Calculations on the gas-phase reaction GaH2Et → GaH3 + C2H4 with ωB97M-V//PBE0-D3(BJ) (remark: not checked against measurements) yield a heat of reaction at 298 K (ΔH, negative if exothermic) of 110.7 kJ mol⁻¹, a Gibbs energy change on reaction at 298 K and 1 bar of 74 kJ mol⁻¹, a Gibbs energy change on reaction at 500 K and 1 bar of 48 kJ mol⁻¹ and a Gibbs energy change on reaction at 700 K and 1 bar of 23 kJ mol⁻¹.
Calculations on the gas-phase dissociation SOF → SF + O with CCSD(T)//ωB97X-D3(BJ) (remark: not checked against measurements) yield a BDE(0 K) of 5.29 eV.
With r²SCAN+rVV10, we obtain for one CO2 molecule in Si22C22O33H66 model of organosilicate glass (SiCOH) with a methyl-to-silicon ratio of 1 (at the migration bottleneck of one glass model, centred 1.25 Å from the nearest atom before gas insertion, tightest contact 2.51 Å from guest O to host H) (remark: the glass is a bond-switching model; the gas only turns or shifts at the saddle; one of the path's saddles is unconfirmed, so the barrier may be too low) a jump distance of 0.3 Å, a largest shift in position of a glass atom from before to after the hop of 3.4 Å, an activation energy for that single hop out of the shallower well (coarser computational settings) of 0.26 eV and a migration energy Em for that individual jump from its deeper side, computed with coarser settings of 0.27 eV.
With RPBE, we obtain for W substituting for Si at the (110) twin boundary in MnP-type NiSi (one solute atom per 0.68 nm²) (remark: not checked against measurements) a ΔE_seg for the lowest-energy segregation site, bulk NiSi substitutional reference (negative = attractive) of -1.32 eV.
Calculations on an O atom (neighbours Zn at 1.99 Å (which has 4 O), In at 2.20 Å (5 O), In at 2.21 Å (6 O), In at 2.28 Å (6 O)) in amorphous In-Ga-Zn-O (In:Ga:Zn = 4:2:3) (defect-free, melt-quenched sample 4) with LAK ΔSCF on r²SCAN geometries (remark: not checked against measurements; a learned potential made the glass) yield an O 1s XPS binding energy shift vs. the mean over O atoms in the defect-free film of -0.44 eV.
With DFT (LDA), we obtain for rock-salt-structured MgO with Mg-site Be substitution (2 in 16 f.u.) ((001) epilayer with -2% biaxial strain, single SQS realization, P1 symmetry, pseudocubic lattice constants a ≤ b) (remark: not checked against measurements) an a-axis lattice constant of 4.053 Å, a b of 4.061 Å, a lattice constant c of 4.188 Å, a V per formula unit of 17.23 Å^3 and a greatest deviation of any interaxial angle from 90° of 0.5 degrees.
With PBE0-D3(BJ)//ωB97X-D3(BJ), we obtain for the gas-phase dissociation TaF4(SMe) → TaF3(SMe) + F (remark: not checked against measurements) a BDE(0 K) of 5.81 eV.
With ωB97M-V//r²SCAN+rVV10, we obtain for the reaction Ga* + 3 F* + HI(g) → Ga vacancy + GaF2I(g) + HF(g) at a top Ga atom (originally bonded to 3 F and 2 O) on fluorinated β-Ga2O3(010), with 11.6 F per nm² (1.37 nm² cell) (remark: r2SCAN+rVV10 missed its lab check on which materials etch; the surface is metastable, as it has a lower form) an overall energy of reaction per atom etched of 4.26 eV.
Calculations on the reaction Al(CH3)3* → Al(CH3)2* + CH3* on Al/Ni-terminated NiAl(110) precovered with 1.2 iPr-amd per nm² (1.64 nm² cell, iPr-amd: N,N'-diisopropylacetamidinate) with r²SCAN+rVV10//rev-vdW-DF2 (remark: the same calculation in rev-vdW-DF2 missed its lab check on clean surfaces' barriers; the saddle has no imaginary mode on a rigid slab) yield an activation barrier relative to the adsorbed reactant of 0.02 eV and an ETS − E(gas-phase reactant) of -0.73 eV.
Calculations on tris(dimethylamino)silane adsorbed on a full inhibitor layer of aniline (bound by aniline → C6H6N* + ½ H2; 2.0 per nm²) on clean W(110) surface (A = 1.48 nm² per cell) with r²SCAN+rVV10 (remark: not checked against measurements; its electronic state is in doubt) yield an energy change on adsorption of the intact molecule (negative if bound) of -0.98 eV.
With transition-state theory on optB88-vdW//r²SCAN+rVV10 (no better than guessing on published processes), we obtain for the initial uptake of RuO4 after the inhibitor N,N-dimethylaniline (100 Pa; a layer with a one-molecule gap in each cell wherever it stays) on bare Ru(0001) versus amorphous SiO2 with 4.1 OH per nm² (precursor at 10 Pa) (remark: r2SCAN+rVV10 missed its lab check on sticking probabilities; first steps on ideal surfaces, not a film's selectivity; one patch of a glass that a learned potential made; the limits are for a further step that takes 1 s or no time; the slab has a lower form; this approach missed its lab check on selectivity; uptake on Ru(0001) may be too high) a log10 uptake-rate ratio, Ru(0001) over SiO2, at 150 °C (lower bound) of 10.1, a log10 uptake-rate ratio, Ru(0001) over SiO2, at 250 °C (lower bound) of 9.0, a log10 uptake-rate ratio, Ru(0001) over SiO2, at 350 °C (lower bound) of 8.2, an upper limit of the common logarithm of the uptake rate on Ru(0001) divided by that on SiO2, 150 °C of 22.2, an upper limit of the common logarithm of the uptake rate on Ru(0001) divided by that on SiO2, 250 °C of 21.1 and an upper limit of the common logarithm of the uptake rate on Ru(0001) divided by that on SiO2, 350 °C of 20.3.
With PBE0-D3(BJ)//ωB97X-D3(BJ), we obtain for the dissociative attachment process e + GeHI → H⁻ + GeI in the gas phase (remark: not checked against measurements) a thermodynamic threshold energy at 0 K of 2.05 eV.